Calculated properties

pristine Ru(0001), Ta atom (in Cl4Ta; bonded to 4 Cl, and to 2 Ru of the surface) of the adsorbed product of the step TaCl5 → TaCl4* + Cl*, θ = 0.99 nm⁻²
functional: PBEsol ΔSCF on r²SCAN+rVV10 geometries
remark: its lab check passed, but had no case like this; its calibration, in a metal, may not carry over; the product may have lower forms; less sure for a transition metal in a compound
core-level Ta 4f7/2 binding energy (from the Fermi level, calibrated to one measured line): 23.87 eV

p(2×1)-O/Mo(110) (0.5 ML, threefold hollow), Ta atom (bonded to 5 Cl, and to O of the surface) of intact adsorbed TaCl5, θ = 0.89 nm⁻²
functional: PBEsol ΔSCF on r²SCAN+rVV10 geometries
remark: its lab check passed, but had no case like this; its calibration, in a metal, may not carry over; at best metastable, as a reacted form is lower; less sure for a transition metal in a compound
core-level Ta 4f7/2 binding energy (from the Fermi level, calibrated to one measured line): 24.93 eV

distorted, bare (100) slab of cubic TaN, surface Ta atom (bonded to 4 N, and to N of the adsorbate; 0.6 Å below the adsorbate-free surface's top heavy atom) beside reacted trisilylamine (split into SiH2 (on N and Ta), 3 × H (on Ta) and H4NSi2 (on N and Ta)), θ = 0.65 nm⁻²
functional: RPBE ΔSCF on r²SCAN+rVV10 geometries
remark: its lab check passed, but had no case like this; the thin slab distorts; the surface is metastable, as it has a lower form; the slab is probably too thin, so it may be 0.4 eV off; its calibration, in a metal, may not carry over; other products may be lower
core-level Ta 4f7/2 binding energy (from the Fermi level, calibrated to one measured line): 23.47 eV

amorphous SiO2 with a surface Si-CH3 density of 4.1 nm⁻², Ta atom (bonded to 5 Cl, and to O of the surface) of intact adsorbed TaCl5, θ = 0.69 nm⁻²
functional: PBEsol ΔSCF on r²SCAN+rVV10 geometries
remark: its lab check passed, but had no case like this; one small patch, and a learned potential made the glass; its calibration, in a metal, may not carry over; less sure for a transition metal in a compound
core-level Ta 4f7/2 binding energy (from the vacuum level of the adsorbate-free surface, calibrated to one measured line): 31.78 eV

pristine Ta(110), surface Ta atom (bonded to H and 10 Ta, and to S of the adsorbate; 0.1 Å above the adsorbate-free surface's top heavy atom) beside reacted EtSH (split into C2H5S (on Ta) and H (on Ta)), θ = 0.81 nm⁻²
functional: r²SCAN ΔSCF on r²SCAN+rVV10 geometries
remark: its lab check passed, but had no case like this; other products may be lower
core-level Ta 4f7/2 binding energy (from the Fermi level, calibrated to one measured line): 22.20 eV
core-level Ta 4f7/2 binding-energy shift (relative to the substrate's own line): 0.64 eV
initial-state part of the Ta 4f7/2 shift (relative to the substrate's own line): 0.73 eV
final-state (screening) part of the Ta 4f7/2 shift (relative to the substrate's own line): -0.09 eV

pristine W(110), Ta atom (in Cl4Ta; bonded to 4 Cl, and to 4 W of the surface) of reacted TaCl5 (split into Cl4Ta (on W) and Cl (on W)), θ = 0.88 nm⁻²
functional: PBEsol ΔSCF on r²SCAN+rVV10 geometries
remark: its lab check passed, but had no case like this; its calibration, in a metal, may not carry over; other products may be lower; less sure for a transition metal in a compound
core-level Ta 4f7/2 binding energy (from the Fermi level, calibrated to one measured line): 23.47 eV

pristine (010) facet of Pnma NiSi (smallest lattice constant b), Ta atom (in Cl3Ta; bonded to 3 Cl, and to Si and 2 Ni of the surface) of reacted TaCl5 (split into Cl3Ta (on Ni and Si) and 2 × Cl (on Si)), θ = 0.89 nm⁻²
functional: PBEsol ΔSCF on r²SCAN+rVV10 geometries
remark: its lab check passed, but had no case like this; the thin slab distorts; the surface is metastable, as it has a lower form; its calibration, in a metal, may not carry over; other products may be lower; less sure for a transition metal in a compound
core-level Ta 4f7/2 binding energy (from the Fermi level, calibrated to one measured line): 24.08 eV

hydroxylated (0001) surface of α-Al2O3 with a bridging OH density of 15.3 nm⁻², Ta atom (in C8H24N4Ta; bonded to 4 N, and to O of the surface) of the adsorbed product of the step O-H* + Ta(NMe2)5 → O-Ta(NMe2)4* + HNMe2, θ = 0.73 nm⁻²
functional: PBEsol ΔSCF on r²SCAN+rVV10 geometries
remark: its lab check passed, but had no case like this; its calibration, in a metal, may not carry over; the product may have lower forms; less sure for a transition metal in a compound
core-level Ta 4f7/2 binding energy (from the vacuum level of the adsorbate-free surface, calibrated to one measured line): 28.45 eV